First-principles data

clean (2×2)-reconstructed GaAs(111)B surface, reaction PH3(g) → PH2* + H* (dissociative adsorption) at two atoms of one trimer (bare As and bare As), periodic surface cell, 1.66 nm²
functional: r2SCAN+rVV10
remark: not checked against measurements
adsorption energy before reaction (negative if bound): -0.24 eV
reaction energy (from the separated reactants to the product): -0.02 eV

2×1 reconstruction of the clean Si(001) surface, reaction AsH3(g) → AsH2* + H* (dissociative adsorption; AsH2 goes to the Si atom and H to the Ge atom) at neighbouring atoms of two dimers in one row (bare Si and bare Ge), periodic surface cell, 2.36 nm²
functional: RPBE//r2SCAN+rVV10
remark: not checked against measurements
adsorption energy before reaction (negative if bound): -0.39 eV

OH-terminated α-cristobalite SiO2(101), 4.9 single SiOH/nm², reaction O-WF5* + ZnEt2 → O-WEtF4* + ZnEtF (ligand swap with a co-reactant; following O-H* + WF6 → O-WF5* + HF; the grafted W is bonded to one O of the surface), periodic surface cell, 1.63 nm²
functional: RPBE//r2SCAN+rVV10
remark: not checked against measurements
adsorption energy before reaction (negative if bound): 0.43 eV
reaction energy (from the separated reactants to the separated products): 0.70 eV
reaction energy (from the separated reactants to the separated products, at the best site found): 0.71 eV
reaction energy (from the separated reactants to the adsorbed products, before desorption): 0.64 eV
desorption energy of the gaseous product: 0.05 eV

chlorine-terminated Si(001)-2×1 surface, in-plane strain +3.0% (positive = tensile), reaction H2(g) + Cl* → H* + HCl(g) (exchange with a surface group; the two bonds swap partners) at a surface Si atom, periodic surface cell, 2.51 nm²
functional: ωB97M-V//r2SCAN+rVV10 with a CCSD(T) cluster correction
remark: not checked against measurements
adsorption energy before reaction (negative if bound): -0.04 eV
reaction energy (from the separated reactants to the separated products): 0.71 eV
reaction energy (from the separated reactants to the adsorbed products, before desorption): 0.57 eV
desorption energy of the gaseous product: 0.14 eV

Ge(100)-(2×1):H, one H per surface dimer atom, reaction Ge-H* + SiMe3(NMe2) → Ge-SiMe3* + HNMe2 (ligand exchange on a hydrogen-ended surface), periodic surface cell, 1.28 nm²
functional: rev-vdW-DF2//r2SCAN+rVV10
remark: not checked against measurements
adsorption energy before reaction (negative if bound): -0.44 eV
reaction energy (from the separated reactants to the separated products): -0.13 eV
reaction energy (from the separated reactants to the adsorbed products, before desorption): -0.42 eV
desorption energy of the gaseous product: 0.29 eV

hydroxylated monoclinic HfO2(-111), with 2.3 terminal OH and 2.3 bridging OH per nm², reaction O-H* + SiMe3Cl → O-SiMe3* + HCl (first ligand exchange), 1.31 nm² cell
functional: ωB97M-V//r2SCAN+rVV10
remark: not checked against measurements
adsorption energy before reaction (negative if bound): -0.90 eV
reaction energy (from the separated reactants to the separated products): -0.45 eV
reaction energy (from the separated reactants to the adsorbed products, before desorption): -1.04 eV
desorption energy of the gaseous product: 0.59 eV

pristine Cu2O(111) surface, ligand transfer O* + SOCl2 → O-SOCl* + Cl*, which hands Cl to a top Cu atom (originally bonded to 1 O), 1.24 nm^2 surface supercell
functional: r2SCAN+rVV10
remark: not checked against measurements
adsorption energy before reaction (negative if bound): -1.11 eV
reaction energy (from the separated reactants to the product): -2.94 eV

AlN(0001)-(2×2)-Al_ad, clean surface, reaction N2H4(g) → N2H3* + H* (dissociative adsorption; N2H3 goes to the Al rest atom and H to the Al adatom) at an adatom and the nearest rest atom (bare Al and bare Al), periodic surface cell, 1.00 nm²
functional: ωB97M-V//r2SCAN+rVV10
remark: not checked against measurements
adsorption energy before reaction (negative if bound): -2.07 eV
reaction energy (from the separated reactants to the product): -2.68 eV

β-Si3N4(0001) with 6.0 NH2 and 6.0 NH per nm², reaction N-H* + InMe3 → N-InMe2* + CH4 (first ligand exchange), 1.50 nm² cell
functional: ωB97M-V//r2SCAN+rVV10 with a CCSD(T) cluster correction
remark: not checked against measurements
adsorption energy before reaction (negative if bound): -1.10 eV
reaction energy (from the separated reactants to the separated products): -0.85 eV
reaction energy (from the separated reactants to the adsorbed products, before desorption): -1.05 eV
desorption energy of the gaseous product: 0.20 eV